Computed values

ωB97X-D3(BJ) predicts that Cu(Me-amd)(g) + OH(g) → Cu(CH₃NC(CH₃)NCH₂)(g) + H₂O(g) (Me-amd: N,N'-dimethylacetamidinate) has a partial atomic charge (Hirshfeld) on Cu in product 1 of 0.34 e, a length of the newly formed O–H bond in the second product of 0.96 angstrom, a Mayer bond order of the new O-H bond in the second product of 1.00 and a Hirshfeld charge of the oxygen atom in the second product of -0.33 e.